Calculated properties

PBE run on LuCo₄Sn₂ (P4₂/mnm) finished: net magnetic moment = 0.8 μB per atom